Calculated properties

According to rev-vdW-DF2//r2SCAN+rVV10, the reaction Hf(NMe2)4 → Hf(NMe2)3* + NMe2* (Hf(NMe2)4 = tetrakis(dimethylamido)hafnium) at a full inhibitor layer of acetylacetone (enol) (bound by Hacac → C5H7O2* + ½ H2; 2.7 per nm²) on pristine W(110) (A = 1.48 nm² per cell) (remark: not checked against measurements; the inhibitors move aside, over an unknown barrier) has an energy of the adsorbed products relative to the separated reactants of 0.11 eV.

According to HSE06-D3(BJ)//r2SCAN+rVV10, the reaction SiH2* → SiH* + H* (decomposition of an adsorbed fragment; the group's H moves to a surface Ge atom that is bonded to its site) bridging neighbouring atoms of two dimers in one row (Ge and Ge) on clean Ge(001)-(2×1) apart from the reaction site (A = 2.56 nm² per surface cell) (remark: not checked against measurements) has a reaction energy of 0.42 eV and a ΔEr to the product at the lowest-energy site found of -0.22 eV.